We ran optB88-vdW on In<sub>2</sub>Au<sub>4</sub>SbBi (space group I4/mmm) and found that its density of states within about 0.4 eV of the Fermi energy is 0.417 states/eV per atom.
When the point defect Hf<sub>Zr</sub> in Tl<sub>2</sub>PbZrSe<sub>4</sub> (space group C2/c) (1 of 4 replaced) is calculated with DD-PBE0, the theoretical maximum gap around the Fermi energy is 0.978 eV and the theoretical energy separation between the highest filled and lowest empty states is 0.978 eV.
We ran DFT-PBEsol on the (100) surface of LaAuZn2Ge (space group I4mm) (4.2 Å film) and found that its surface energy per unit area is 1.3 J/m^2.
When a (110)-oriented MnRuIrGe surface (space group F-43m) (8.5-Å-thick slab) is calculated with DFT (r2SCAN), the net magnetization is 0.9 μB per atom.
We ran DFT-PBEsol on the point defect As<sub>P</sub><sup>×</sup> (site 2 of 2) in In<sub>6</sub>P<sub>2</sub>AsSb<sub>3</sub> (space group Pmm2) (24-atom supercell, elemental reference states) and found that its defect formation energy is -0.1 eV.
We ran mBEEF on the point defect Re<sub>Cu</sub> in CuMoO<sub>4</sub>-III (1 of 4 replaced) (remark: not the ground state; doubtful: it includes the strain energy of another functional's geometry) and found that its substitution energy is 0.3 eV.
When Gd<sub>3</sub>YCu<sub>2</sub>O<sub>8</sub> (space group Amm2) is calculated with DFT (r2SCAN), the average volume per atom is 13 Å^3/atom.
When DyAgTe2 (space group P-421m) is calculated with DFT-PBEsol (remark: doubtful), the density of states within about 0.2 eV of the Fermi energy is 1.415 states/eV per atom.
When the point defect Zr<sub>Ti</sub> (6-fold site) in Ti<sub>10</sub>CuSb<sub>5</sub> (space group C2) (1 of 20 replaced) is calculated with r2SCAN+SOC, the density of states within about 0.4 eV of the Fermi energy is 0.852 states/eV per atom.
When Sn<sub>6</sub>Ge<sub>12</sub>Si<sub>29</sub>P (space group P1) is calculated with DFT (r2SCAN), the theoretical maximum gap around the Fermi energy is 0.365 eV and the theoretical energy separation between the highest filled and lowest empty states is 0.000 eV.
We ran PBEsol+SOC on Fe5Co (space group P2/m) and found that its net magnetization is 2.3 μB per atom.
We ran DFT-PBEsol on a (101)-oriented Y<sub>2</sub>ScCu<sub>3</sub> surface (space group P4/mmm) (15.9-Å-thick slab) and found that its surface energy per unit area is 1.6 J/m^2.
When Ru<sub>2</sub>Co<sub>2</sub>NiAl<sub>5</sub> (space group Amm2) is calculated with MACE-MPA-0 (machine-learned potential), the formation enthalpy is -0.7 eV per atom.
When the point defect Cd<sub>Ga</sub> (4-fold site) in Ga<sub>3</sub>S<sub>4</sub> (space group I4<sub>1</sub>/amd) (1 of 12 replaced) is calculated with OFR2 (remark: doubtful: it includes the strain energy of another functional's geometry), the substitution energy is -0.6 eV.
We ran WC on the (100) surface of LaNiBN (space group P4/nmm) (5.6 Å film) (remark: doubtful: it includes the strain energy of another functional's geometry) and found that its surface energy per unit area is 1.9 J/m^2.
We ran EAM (force field) on Pt<sub>6</sub>Ni<sub>5</sub>Al (space group C2/m) and found that its lowest zone-center optical phonon frequency (negative if imaginary) is 55.42 cm^-1.